Simulation summary

ZrTe3 (P21/m, no. 11) by r2SCAN+rVV10 → theoretical electronic band gap of a single layer 0.00 eV